When Fe substituting for Co (site 3 of 5) in Ir2Rh3Co5 in P3m1 (20% Fe) is calculated with GGA-PBEsol, the DOS within ~0.4 eV of EF is 1.292 states/eV per atom, the near-EF spin polarization is -8.34 %, the total spin magnetic moment of the cell is 9.303 μ_B and the highest spin magnetic moment among all atomic sites is 2.538 μ_B.
When Nb3VCr2Co2 in I4mm is calculated with GGA-PBEsol, the B0 is 227 GPa.
When Y3PbGeSi2 in P-1 is calculated with PET-OMAD-S (machine-learned potential), the heat of formation is -0.70 eV atom⁻¹.
When a neutral Te vacancy (site 3 of 5) in a sheet of HfTe5 (30-atom cell, Hf-rich) is calculated with HSE, the formation energy is 0.54 eV.
When Pd2Cu7 in P-31m is calculated with GGA-PBEsol, the elastic constant C33 is 292.5 GPa, the elastic constant C44 is 52.46 GPa, the νH is 0.355, the longitudinal sound speed in the polycrystalline material is 5.014 km/s, the S-wave velocity of the polycrystalline material is 2.377 km/s and the θD from elastic constants is 346.1 K.
We ran HSE06@PBE on zinc-blende GeC in F-43m and found that its calculated E_gap is 2.40 eV.
We ran HSE12s on Sc3CoAg2 in Cmmm and found that its calculated E_gap is 0.00 eV.
When a (10-10)-oriented Nb2PtAl3 surface in P6_3/mmc (13.5 Å thick layer) is calculated with r²SCAN, the DOS within ~0.2 eV of EF is 0.467 states/eV per atom.
When the (101) surface of Ti5PdSb2 in I4/mcm (11.5 Å film) is calculated with SG4 (remark: doubtful: it includes the strain energy of another functional's geometry), the surface energy γ is 1.79 J m⁻².
When a substitutional ruthenium impurity at the palladium site (site 2 of 2) in D022 NbPd3 in I4/mmm (1/27 substitution) is calculated with r²SCAN, the DOS within ~0.4 eV of EF is 0.496 states/eV per atom.
When a neutral strontium vacancy in Ba2SrAg in R3m (28-atom supercell) is calculated with GGA-PBEsol, the DOS within ~0.4 eV of EF is 1.242 states/eV per atom.
When Mn5ZnGa4 in P4/mmm is calculated with r²SCAN, the unit-cell parameter a is 2.693 Å, the cell parameter along the c axis is 18.68 Å, the D_calc is 7.590 g cm⁻³, the avg. NN distance rNN is 2.665 Å and the shortest interatomic distance d_min is 2.659 Å.
We ran GGA-PBEsol on a substitutional iron impurity at the iridium site in TaIrNiZn in I-4m2 (1/8 substitution) and found that its DOS within ~0.4 eV of EF is 0.438 states/eV per atom.
When Ta6Mo5Co in Immm is calculated with PBEsol+SOC, the DOS within ~0.4 eV of EF is 0.652 states/eV per atom.
We ran r²SCAN+SOC on a substitutional iridium impurity at the platinum site in Zr2PtSi2 in P4/mbm (1/6 substitution) and found that its DOS within ~0.4 eV of EF is 0.407 states/eV per atom.
When a neutral nitrogen vacancy (site 1 of 6) in ScIn2Ga3N6 in Cm (36-atom supercell) is calculated with HSE, the calculated widest band gap in the vicinity of the Fermi level is 2.327 eV and the calculated energy gap between occupied and unoccupied states is 0.000 eV.
We ran HSE on a substitutional mercury impurity at the zinc site in KZnP in P-6m2 (x_Hg = 12.5%) and found that its calculated widest band gap in the vicinity of the Fermi level is 1.262 eV and its calculated energy gap between occupied and unoccupied states is 1.262 eV.
When Sr2Pb2S2TeSe in Pm is calculated with OFR2 (remark: doubtful: it includes the strain energy of another functional's geometry), the formation energy referenced to the R3m phases of SrPbSSe and SrPbSTe is 12.07 meV/atom.
When a neutral indium vacancy in HgIn2S4 in I4_1/amd (supercell size: 28 atoms, reference: pure elements) is calculated with MACE-MPA-0 (machine-learned potential), the formation energy is 4.60 eV.
When B4AlSb2PAs2 in Imm2 is calculated with PET-MAD-S 1.6 (machine-learned potential), the B0 is 106 GPa.
When a (110)-oriented Mg2Zr2Ti surface in I4/mmm (8.5 Å thick layer) is calculated with HSE (remark: doubtful: it includes the strain energy of another functional's geometry), the surface energy γ is 1.45 J m⁻².
When a (10-10)-oriented SrNi3Ge2 surface in P6_3/mmc (10.4 Å thick layer) is calculated with HSE, the calculated E_gap is 0.00 eV.
When a (100)-oriented RuGeSi surface in P4/nmm (10.2 Å thick layer) is calculated with GGA-PBEsol, the DOS within ~0.2 eV of EF is 0.360 states/eV per atom.
We ran r²SCAN+rVV10 on the (010) surface of La2PtSn2 in C2/m (7.0 Å film) and found that its work function is 3.56 eV.